Calculated properties

Ti<sub>2</sub>Fe<sub>4</sub>SnC (P4/mmm)
functional: PET-OMat-S (machine-learned potential)
remark: doubtful: the cell and its end members may not have kept one structure
energy of mixing from TiFe2Sn and TiFe2C in the Fm-3m structure: 125.5 meV/atom